Within r2SCAN meta-GGA, brittle cleavage parallel to the (110) crystallographic plane of tetragonal titanium aluminide (TiAl) [P4/mmm] (L1_0 phase, Al/Ti terminations, interlayer spacing of 1.41 Å at the cleavage plane) (remark: r2SCAN probably overstates the clean faces' magnetism) is found to have a largest local moment μ_max for a cleavage gap opened by 1.9 Å without relaxation of 0.59 Bohr magnetons, a largest local moment μ_max for a cleavage gap opened by 2.6 Å without relaxation of 1.13 Bohr magnetons, a largest local moment μ_max for a cleavage gap opened by 3.6 Å without relaxation of 1.17 Bohr magnetons and a maximum local magnetic moment at large rigid separation of 1.18 Bohr magnetons.
Within r2SCAN meta-GGA, a free-standing 1.05 nm diameter [10-10] nanowire of Re [P63/mmc] (28 atoms per repeat) (remark: magnetic here, unlike the bulk, perhaps spuriously; functionals differ widely on its moments) is found to have a largest local magnetic moment on any atom of 0.33 Bohr magnetons, a lowest site magnetic moment (largest moment taken as positive) of 0.00 Bohr magnetons and a net total of the atom-resolved magnetic moments (28-atom cell) of 2.44 Bohr magnetons.
Cleavage fracture along a (10-10) sheet of Fe_i defects in hexagonal aluminum nitride (AlN) [P63mc] (wurtzite phase, Fe areal density 1.62 nm⁻², i.e. 1 per 4 in-plane primitive cells, no net charge, cleavage between atomic layers separated by 1.79 Å, mixed Al/N termination on each side) was studied in r2SCAN meta-GGA, where its maximum local magnetic moment at large rigid separation equals 3.07 Bohr magnetons.
Within RPBE on rescaled r2SCAN geometries, an isolated [2-1-10] nanowire with a diameter of 1.21 nm, made of hexagonal molybdenum phosphide (MoP) [P-6m2] (wire stoichiometry Mo13P13, 26 atoms in the 1D unit cell) (remark: functionals differ widely on its moments) is found to have a largest local magnetic moment on any atom of 0.74 Bohr magnetons, a lowest site magnetic moment (largest moment taken as positive) of -0.03 Bohr magnetons and a net total of the atom-resolved magnetic moments (26-atom cell) of 2.93 Bohr magnetons.